Calculated properties

diamond-cubic germanium (#227), Mn at a substitutional site (Mn(Ge)) by DD-RSH-CAM → shortest Mn–Ge separation, defect charge 0 2.51 Å, Δr(Mn) from the lattice site, q = 0 0.09 Å, shortest Mn–Ge separation, defect charge -1 2.48 Å, Δr(Mn) from the lattice site, q = -1 0.10 Å, shortest Mn–Ge separation, defect charge -2 2.45 Å, Δr(Mn) from the lattice site, q = -2 0.14 Å